Crystal  Symmetry  Case  Method  Remark  Magnetic moment per atom [μ_B/atom]
Co₂PtNi₈ intermetallic  C2/m  (100) surface, 12.3 Å film  DFT-HSE06  doubtful: the cells may be in different spin or electronic states, so their differences needn't come from the stated change  1.06
Co₃Ni₃GeSi₅  Pmm2  -  DFT-r2SCAN  -  0.14